Within HSE06, the point defect Co(i) in diamond cubic Si (charge +1, spin 1, about Td symmetry, nucleus: Si with 4 Si at 2.35 to 2.39 Å and 1 Co at 2.43 Å, 2.43 Å from the atom with the most spin, mean of 4 alike) (remark: the isotropic part lacks core polarization) is found to have an isotropic ²⁹Si hyperfine coupling a of -6.26 MHz and an axial ²⁹Si hyperfine coupling b (A∥ = a + 2b) of 1.06 MHz.